DFT results

Formula	Space group	System	Functional	Remark	Result
trinickel carbide (Ni3C)	P6322	(11-20) surface plane, 4.5 Å film	DFT-HSE06	-	average DOS within approximately ±0.2 eV of the Fermi level 0.404 states/eV per atom
PdAu2Sn2Sb2(110) surface	C2/m	11.8 Å film	HISS+SOC	-	average DOS within approximately ±0.2 eV of the Fermi level 0.289 states/eV per atom
LaAlSi2(11-20) surface	P-3m1	4.2 Å film	HISS+SOC	-	average DOS within approximately ±0.2 eV of the Fermi level 0.288 states/eV per atom
TaMo	P4/nmm	(100) surface, 9.6 Å film	vdW-DF3-opt1	doubtful	average DOS within approximately ±0.2 eV of the Fermi level 0.978 states/eV per atom
tin ditelluride (SnTe2)	R-3m	atomically thin sheet, 1 layer	DFT (LDA)	-	average DOS within approximately ±0.2 eV of the Fermi level 0.587 states/eV per atom
In8Al	-	film with its surfaces parallel to the (100) planes, about 10 Å thick, with Ga for the outermost In	GAM	-	average DOS within approximately ±0.2 eV of the Fermi level 0.499 states/eV per atom
Ir4Co	-	film with its surfaces parallel to the (0001) planes, about 11 Å thick ({111} on the underlying cubic axes), with Ru for the outermost Ir	DFT-HSE06	-	average DOS within approximately ±0.2 eV of the Fermi level 0.795 states/eV per atom; spin polarization near the Fermi level 2.86 %; maximum atom-resolved spin moment 2.184 μ_B
Sc4RhAu2Ag	R-3m	-	DFT-r2SCAN	-	average DOS within approximately ±0.2 eV of the Fermi level 0.676 states/eV per atom
ScPtIn2	I4/mmm	(100) surface, 9.0 Å film	r²SCAN+SOC	doubtful	average DOS within approximately ±0.2 eV of the Fermi level 0.497 states/eV per atom
TaSi2C3(100) surface	I-4m2	9.5 Å film	DFT-r2SCAN	-	average DOS within approximately ±0.2 eV of the Fermi level 0.334 states/eV per atom
NbRuCu	I4mm	-	HISS	-	average DOS within approximately ±0.2 eV of the Fermi level 0.240 states/eV per atom; Fermi velocity averaged over the Fermi surface 2.987 10⁵ m/s
CoNiCu6(11-20) surface	P3m1	5.0 Å film	DFT-r2SCAN	-	average DOS within approximately ±0.2 eV of the Fermi level 0.519 states/eV per atom; spin polarization near the Fermi level -29.89 %; maximum atom-resolved spin moment 2.089 μ_B
Ni2HfGe2(100) surface	P4/nmm	7.5 Å film	DFT-PBEsol	-	average DOS within approximately ±0.2 eV of the Fermi level 0.621 states/eV per atom
Ti3InAl2	P4/mmm	-	DFT-PBEsol	-	average DOS within approximately ±0.2 eV of the Fermi level 0.867 states/eV per atom; Voigt–Reuss–Hill shear modulus 69.89 GPa; Hill-averaged Young's modulus 174.7 GPa; elastic modulus C11 211.4 GPa; elastic modulus C12 59.87 GPa; elastic modulus C13 82.58 GPa
trinickel silicide (Ni3Si)	I4/mmm	(100) surface plane, 8.7 Å film	DFT-PBEsol	-	average DOS within approximately ±0.2 eV of the Fermi level 1.089 states/eV per atom
Au3Cu2	Immm	(001) surface, 7.5 Å film	DFT-PBEsol	-	average DOS within approximately ±0.2 eV of the Fermi level 0.305 states/eV per atom
TiNb4(100) surface	C2/m	13.4 Å film	r²SCAN+rVV10	-	average DOS within approximately ±0.2 eV of the Fermi level 1.269 states/eV per atom
Au2Sn3(11-20) surface	R-3c	10.9 Å film	DFT-r2SCAN	-	average DOS within approximately ±0.2 eV of the Fermi level 0.479 states/eV per atom
molybdenum monoboride (MoB)	-	film with its surfaces parallel to the (100) planes, about 8 Å thick	DFT-HSE06	-	average DOS within approximately ±0.2 eV of the Fermi level 0.485 states/eV per atom
VW	P4/nmm	-	MS-B86bl	-	average DOS within approximately ±0.2 eV of the Fermi level 0.867 states/eV per atom; Fermi velocity averaged over the Fermi surface 5.082 10⁵ m/s
HfTiVSe6	Cm	-	rVV10	-	average DOS within approximately ±0.2 eV of the Fermi level 0.526 states/eV per atom; spin polarization near the Fermi level 72.28 %; maximum atom-resolved spin moment 1.219 μ_B
CaY2Ru	P4/mmm	(110) surface, 12.0 Å film	DFT-PBEsol	doubtful	average DOS within approximately ±0.2 eV of the Fermi level 0.915 states/eV per atom
Ti2TaGe6(001) surface	C222	20.2 Å film	rev-vdW-DF2	-	average DOS within approximately ±0.2 eV of the Fermi level 0.552 states/eV per atom
Ta10W(001) surface	C2/m	6.2 Å film	DFT (LDA)	-	average DOS within approximately ±0.2 eV of the Fermi level 1.105 states/eV per atom
ScNbSi(100) surface	I4/mmm	7.7 Å film	HISS	-	average DOS within approximately ±0.2 eV of the Fermi level 0.802 states/eV per atom
SrV3O8	C2/m	(100) surface, 12.9 Å film	SOGGA	-	average DOS within approximately ±0.2 eV of the Fermi level 0.345 states/eV per atom; spin polarization near the Fermi level 73.72 %; maximum atom-resolved spin moment 0.811 μ_B
Sr2PdZn	R3m	-	vdW-DF3-opt2	-	average DOS within approximately ±0.2 eV of the Fermi level 0.620 states/eV per atom
Ti2Ag	I4/mmm	-	SG4	-	average DOS within approximately ±0.2 eV of the Fermi level 0.701 states/eV per atom; Fermi velocity averaged over the Fermi surface 3.315 10⁵ m/s
CaAu4Cd2(100) surface	I4/mmm	3.5 Å film	v2-sregTM	doubtful	average DOS within approximately ±0.2 eV of the Fermi level 0.494 states/eV per atom
IrCoPtAl	P4mm	-	HISS	-	average DOS within approximately ±0.2 eV of the Fermi level 0.249 states/eV per atom; spin polarization near the Fermi level -9.23 %; maximum atom-resolved spin moment 2.455 μ_B
La6Sn3O2(101) surface	I4/mmm	4.8 Å film	DFT-HSE06	-	average DOS within approximately ±0.2 eV of the Fermi level 0.802 states/eV per atom
TiTa2Ru4Al	P4/mmm	-	DFT-r2SCAN	-	average DOS within approximately ±0.2 eV of the Fermi level 0.507 states/eV per atom